DFT results

LAK + Landauer transport gives the Σ21 (541)[-111] symmetric tilt grain boundary in fcc Al (remark: the same calculation in r2SCAN missed its lab check) an area-specific resistance of 0.374 fΩ m², an average reflection probability R of 33.5 % and a Landauer conductance per unit cross-sectional area of 0.8962 ×10¹⁵ S/m².